DFT results

* bare Cu(111) surface, surface Cu atom (bonded to 9 Cu, and to Cl and Mo of the adsorbate; level with the adsorbate-free surface's top heavy atom; one of 2 alike) beside reacted MoOCl4 (split into Cl3MoO (on Cu) and Cl (on Cu)), adsorbed at a surface density of 1.14 × 10¹⁴ per cm²: RPBE ΔSCF on r2SCAN+rVV10 geometries (remark: its lab check passed, but had no case like this; other products may be lower) copper 2p3/2 electron binding energy below the Fermi level after calibration against a single experimental peak 932.60 eV, Cu 2p3/2 binding energy shift relative to the substrate peak -0.21 eV